With RPBE, we obtain for Pt₆SiGe₃ in C2/m (remark: doubtful: it includes the strain energy of another functional's geometry) a mixing energy relative to Pt₃Ge₂ and Pt₃Si₂ in the Cmcm structure of 8.540 meV per atom.